Simulation summary

Eu₃B₂O₆ in R-3c, neutral missing Eu atom, 44-atom cell, from the pure elements by HSE06 (remark: doubtful: it includes the strain energy of another functional's geometry) -> defect formation energy 3.1 eV
TaPt₂Pd (100) in Pmmn, 13.6 Å film by r2SCAN -> mean nearest-neighbour distance 2.701 Å, distance between the top and bottom atomic planes of the slab 11.60 Å, shortest interatomic contact 2.629 Å
Mg2YPd4Al in R-3m by r2SCAN -> volume 17 Å³ per atom
Bi₂GeO₅ in Cm, As on the O site (site 3 of 4), 1 in 20 by r2SCAN (remark: doubtful: it includes the strain energy of another functional's geometry) -> substitution energy E_sub 4.9 eV